Within r2SCAN meta-GGA, VCoCa₂O₆ (#11) is found to have a mean spins with what they induce (Co) of 3.71 μB. Within r2SCAN+U, Ga₃CoNa₃O₈ (#166) is found to have a mean spins with what they induce (Co) of 1 μB.